W in Im-3m, Pt on W's site by LAK + defect scattering theory -> dilute-limit defect resistivity per at.% 13.5 μΩ cm per at.%